Computed values

Within DFT (PBEsol), In5AlAsNSb4 in Pm (remark: doubtful: it includes the strain energy of another functional's geometry) is found to have a formation energy from the elements of 0.0 eV atom⁻¹. Within MACE-MPA-0 (machine-learned potential), LiCuIn4 in I422 is found to have a formation energy from the elements of -0.1 eV atom⁻¹. Within revPBE, Ti2GeO6 in C2 (remark: doubtful: it includes the strain energy of another functional's geometry) is found to have a formation energy from the elements of -2.4 eV atom⁻¹. An ultrathin sheet of α-molybdic anhydride in Pnma (1L) was studied in vdW-DF-cx (remark: doubtful: it includes the strain energy of another functional's geometry), where its formation energy from the elements equals -2.0 eV atom⁻¹. CdHg2ZnS4 in Cm was studied in DFT (PBE) (remark: doubtful), where its formation energy from the elements equals -0.4 eV atom⁻¹. Within DFT (r2SCAN), HfWC in P3m1 is found to have a formation energy from the elements of -0.5 eV atom⁻¹. GaScAl2O6 in R3 was studied in SevenNet-l3i5 (machine-learned potential), where its formation energy from the elements equals -2.8 eV atom⁻¹. SnSi7C4Ge4 in P3m1 was studied in DFT (PBEsol), where its formation energy from the elements equals 0.3 eV atom⁻¹. ordered In0.75Ga0.25As0.5Sb0.5 in Fmm2 was studied in DFT (r2SCAN), where its formation energy from the elements equals -0.3 eV atom⁻¹. Y2HfZrO7 in Imma was studied in PW91 (remark: doubtful: it includes the strain energy of another functional's geometry), where its formation energy from the elements equals -3.6 eV atom⁻¹. BaAgAs in P6_3/mmc was studied in DFT (r2SCAN), where its formation energy from the elements equals -1.0 eV atom⁻¹. Within PET-OMAD-S (machine-learned potential), ScGe2NbTe8 in Cm is found to have a formation energy from the elements of -0.4 eV atom⁻¹. Within DFT (PBEsol), Ta2WNb2MoC3N3 in Cm is found to have a formation energy from the elements of -0.8 eV atom⁻¹. WGeSi in Cm was studied in PET-MAD-S 1.6 (machine-learned potential), where its formation energy from the elements equals -0.1 eV atom⁻¹. WNbVMoO10 in Pmm2 was studied in DFT (PBEsol), where its formation energy from the elements equals -2.3 eV atom⁻¹. GeSi2C2Sn in Cm was studied in DFT (PBEsol), where its formation energy from the elements equals 0.3 eV atom⁻¹. Within DFT (LDA), an ultrathin sheet of ordered In0.5Ga0.5Se0.5Te0.5 in P3m1 (1L) is found to have a formation energy from the elements of -0.4 eV atom⁻¹. Within MACE-MPA-0 (machine-learned potential), NaLaZr2O6 in Imm2 is found to have a formation energy from the elements of -3.3 eV atom⁻¹. hexagonal gadolinium sesquioxide was studied in DFT (PBEsol), where its formation energy from the elements equals -3.5 eV atom⁻¹. In experiments on Gd2O3 (Ia-3), the formation enthalpy is -3.7718 eV/atom (298.15 K). Within PBE+D3, ordered Ga0.5Al0.5Te in P3m1 (remark: doubtful: it includes the strain energy of another functional's geometry) is found to have a formation energy from the elements of -0.4 eV atom⁻¹. ZrHfTiGeO8 in Pm was studied in MACE-MPA-0 (machine-learned potential), where its formation energy from the elements equals -3.0 eV atom⁻¹. RbAg2I3 in Cmcm was studied in PET-OMAD-S (machine-learned potential), where its formation energy from the elements equals -0.7 eV atom⁻¹. TaVN2 in Imm2 was studied in DFT (PBE), where its formation energy from the elements equals -1.4 eV atom⁻¹. Within DFT (LDA), ordered InSe0.5S0.5 in R3m (remark: doubtful: it includes the strain energy of another functional's geometry) is found to have a formation energy from the elements of -0.5 eV atom⁻¹.